Compound; Space group; System; Functional; Integrated spin density summed over all Mg sites [electrons]; Integrated spin density summed over all N sites [electrons]; Integrated spin density summed over all Na sites [electrons]; Integrated spin density summed over all O sites [electrons]
MgO; Fm-3m, #225; nearest-neighbor Na_Mg–N_O pair, q = -1, S = 1/2, near-C4v symmetry; PBEsol on HSE06 geometries; 0.04; 0.75; 0.03; 0.18